First-principles data

At the DFT-r2SCAN level, Hg9Li [Pmmm] shows a computed Eg of 0.00 eV. At the SevenNet-l3i5 (machine-learned potential) level, PbAgTeF [P4/nmm] (remark: without LO-TO splitting) shows a top zone-centre optical mode of 195 cm⁻¹. According to DFT-PBEsol, LaO2 [Fm-3m] has a density of states within about 0.2 eV of the Fermi energy of 1.787 states/eV per atom and an average vF of 1.738 10⁵ m/s. At the DFT-r2SCAN level, WTeO6 [Cmmm] shows a cell parameter a of 7.312 Å, a b of 12.68 Å, a c-axis length of 7.567 Å, a crystal density of 5.787 g/cm³ and a mean distance to the closest neighbouring atom of 1.892 Å. According to PET-OMat-S (machine-learned potential), Si7C [Pm] has a volume per atom of 17.5 Å³/atom. At the mBEEF level, LuPd2Sb [Fm-3m] shows a density of states within about 0.2 eV of the Fermi energy of 0.263 states/eV per atom and an average vF of 6.029 10⁵ m/s. At the DFT (LDA) level, NiAs-type PtSn [P63/mmc] (+1.5% biaxial strain in the (11-20) plane) shows a density of states within about 0.2 eV of the Fermi energy of 0.413 states/eV per atom and an average vF of 8.727 10⁵ m/s. According to MACE-MPA-0 (machine-learned potential), TaW5Nb [Fmm2] has a lowest ω_opt(Γ) (< 0 if imaginary) of 47.04 cm⁻¹. At the DFT-r2SCAN level, Au4Ga3Pb3 [P3m1] shows a crystal density of 11.60 g/cm³, a mean distance to the closest neighbouring atom of 2.729 Å, a cell parameter a of 4.429 Å, a c-axis length of 13.64 Å and an average distance from the Pb site to the atoms in its nearest-neighbour shell of 3.137 Å. At the MACE-MPA-0 (machine-learned potential) level, VPt [P4/mmm] shows a K0 of 240 GPa. At the DFT-PBEsol level, Mn2Hf3Si4 [C2/m] (+1.5% biaxial strain in the (001) plane) shows a density of states within about 0.2 eV of the Fermi energy of 0.568 states/eV per atom, an energy difference ΔE with respect to the unstrained lattice of 7.190 meV per atom and an average in-plane normal stress (+ tensile, − compressive) of 5.030 GPa. At the DFT-r2SCAN level, Ba2Zn7Sn [P-4m2] shows a density of states within about 0.2 eV of the Fermi energy of 0.586 states/eV per atom.